Calculated properties

crystal & method & remark & result \\
\hline
Mn diffusion along the Σ3 (112)[1-10] symmetric tilt grain boundary in fcc Cu & r2SCAN & this method missed its lab check & energy penalty for substitutional occupancy by Mn relative to its most stable state there 0.00 eV; energy of the Mn–vacancy pair on the Cu lattice sites above the Mn ground-state configuration there 0.74 eV; ΔE of the Mn interstitial or interstitialcy vs. the most stable Mn configuration there 1.16 eV \\
GB diffusion of Mn in the Σ5 (210)[001] symmetric tilt GB of fcc Rh & r2SCAN & this method missed its lab check & energy penalty for substitutional occupancy by Mn relative to its most stable state there 0.00 eV; energy of the Mn–vacancy pair on the Rh lattice sites above the Mn ground-state configuration there 0.86 eV; ΔE of the Mn interstitial or interstitialcy vs. the most stable Mn configuration there 0.83 eV \\